{"compound": "amorphous InGaZnO4 of low density (5.53 g/cm³)", "system": "O atom (bonded to 1 In, 1 Ga and 2 Zn; 2.93 Å from the defect) at interstitial H (charge -1; as a hydroxyl; nearest metals Ga at 2.4 Å, Zn at 2.5 Å, In at 3.1 Å, Ga at 3.4 Å and Zn at 3.6 Å)", "method": "r²SCAN", "remark": "such values missed their lab check; a learned potential made the glass; metals trap two of the electrons, and in HSE06 such forms are almost never as stable as charge +1; includes a lasting rearrangement of the glass", "¹⁷O QCC (C_Q) [MHz]": -2.36, "quadrupolar asymmetry parameter ηQ": 0.87}